Q: What does HSE06 give for trigonal MgBe4Se2S3 (space group No. 156)?
A: The calculated direct band gap is 4.08 eV.